formula	space group	case	functional	result
RuAgCu2	-	(11-20)-cut slab, thickness ≈ 8 Å, Pt substituted for the outermost Ag	HISS	DOS near EF (about ±0.2 eV) 0.322 states/eV per atom
K2PtSb2	No. 63	(100) slab, 13.8 Å thick layer	DFT-PBEsol	electron affinity χ 2.54 eV